r²SCAN+rVV10 gives Ag3Br4Cu (No. 215) a calculated bandgap of 0.85 eV.

DFT-r2SCAN predicts that AlCd2KO4 (No. 121) has a cell volume per atom of 14.4 A^3/atom.

DFT-r2SCAN predicts that BBe3Ta (No. 221) has a crystal density of 7.39 g/cm³ and a density of states at the Fermi level of 0.376 per eV per atom.

r²SCAN with independent particles and HSE06's gap, at 589 nm predicts that BS2 (No. 14) has a refractive-index anisotropy Δn at 589 nm (when below the direct energy gap) of 0.738 and a refractive index n at 589 nm (below the direct band gap) of 2.17.

r²SCAN, for the best-conducting or the mean polarisation predicts that MgS3Zr2 (No. 164) (remark: above a zero of ε1 at 2.98 eV that is too damped to count) has a lowest plasmon excitation energy (polarization-averaged or polarized along the best-conducting direction) of 20.06 eV.

DFT-r2SCAN predicts that FO3SnTa (No. 33) has a cell volume per atom of 14.3 A^3/atom.

DFT-r2SCAN gives MgTi4C2S (R-3m) a crystal density of 4.04 g/cm³, an energy relative to competing phases of 18 meV per atom, an E_coh per atom of 5.82 eV per atom and a density of states at the Fermi level of 0.37 per eV per atom.

rev-vdW-DF2 predicts that BiNbS2 (No. 187) has an E_f of -0.91 eV per atom.

DFT-PBEsol predicts that LuSbTe (P4/nmm) has a phonon-limited electrical resistivity at room temperature in the lowest-resistivity direction of 14.37 micro-ohm cm, a ratio of the largest to the smallest principal resistivity of 10.11, a ρph(77 K) from Ziman's resistivity formula of 3.89 micro-ohm cm, a temperature coefficient of resistivity (TCR) due to electron-phonon scattering at room temperature of 0.349 % per K, an electron momentum relaxation time at room temperature (Drude model) of 13.4 fs and a ħω_p (PBEsol) of 4.22 eV.

r²SCAN+rVV10 gives GaHO2 (No. 11) a crystal density of 4.93 g/cm³ and an E_coh per atom of 4.51 eV per atom. Experimentally, GaHO2 (orthorhombic, Pnma) has a density of 5.23 g/cm³ (298 K).

DFT-PBE gives BaO3Te (No. 160) a crystal density of 5.40 g/cm³, an energy relative to competing phases of 90 meV per atom and an E_coh per atom of 4.57 eV per atom.

DFT-r2SCAN predicts that BiCu2LaS4 (No. 6) has a static dielectric constant of 26.0.